DFT results

Task: estimate the DFT-r2SCAN result for Pd2BiAs in #166.
Answer: shortest Pd–As distance 2.54 Å and shortest Pd–Bi distance 3.03 Å

Task: estimate the r2SCAN shifted to the HSE06 gap result for LaTa3O9 in #11.
Answer: RI (long-wavelength limit) 2.12, electronic part of the relative permittivity (εel) 4.49, real part of the complex refractive index at 589 nm 2.17, optical birefringence (λ → ∞) 0.109, Δn(589 nm) 0.125 and Abbe number Vd 29

Task: estimate the DFT-r2SCAN result for HfNbIn2 in #123.
Answer: 5d orbital population per Hf atom (occupied states) 3.1, Hf 5d-band center vs. EF (occupied states) -2.02 eV, 4d orbital population per Nb atom (occupied states) 4.4, Nb 4d-band center vs. EF (occupied states) -1.81 eV, 5s orbital population per In atom (occupied states) 1.0 and In 5s-band center vs. EF (occupied states) -6.59 eV

Q: What does DFT-r2SCAN give for Sc3VFe8 in #160?
A: The partial DOS of Sc 3d states at EF per eV and Sc atom is 0.28, the partial DOS of V 3d states at EF per eV and V atom is 0.50 and the partial DOS of Fe 3d states at EF per eV and Fe atom is 0.42.

Q: What does r2SCAN+rVV10 give for C7H4ONBr in #4?
A: The formation enthalpy is 0.1 eV/atom.

Task: estimate the DFT-r2SCAN result for Ti4Zn3Ga in #47.
Answer: worst-axis resistivity scaling figure of merit ρ0 × λ 22.6 ×10⁻¹⁶ Ω m²

Q: What does DFT-r2SCAN give for K4CaU3O12 in #229?
A: The principal component of the electric field gradient at the potassium site is 0.36 ×10²¹ V/m², the asymmetry parameter of the electric field gradient at K is 0.00, the K NQCC (absolute value) is 0.521 MHz, the highest NQR transition frequency for K is 0.261 MHz, the principal component of the electric field gradient at the calcium site is 0.00 ×10²¹ V/m² and the principal component of the electric field gradient at the uranium site is 33.2 ×10²¹ V/m².

Task: estimate the DFT-r2SCAN result for RbEu4F10 in #139.
Answer: average QTAIM charge of Rb 0.90 e, average QTAIM charge of Eu 1.87 e and average QTAIM charge of F -0.84 e